First-principles data

Calculations on the tetragonal P42/nmc phase of HfO2 with Al on 6.25% of the cation sublattice, 1.56% of O sites vacant for charge compensation and a further 1.56% vacant without compensation (relaxed lattice parameters and positions (zero stress), one Hf30Al2O62 SQS, no configurational averaging) with DFT-LDA (remark: the same calculation in r2SCAN+rVV10 missed its lab check; the tetragonal cell is distorted, and is tetragonal only on average; the cell is held, and may deform if free) yield an εr^S (static, mean) of 27.4, a smallest principal value of εr^S (static) of 21.1, a middle principal static relative permittivity at fixed strain of 29.6 and a largest principal static relative permittivity ε^S of 31.6.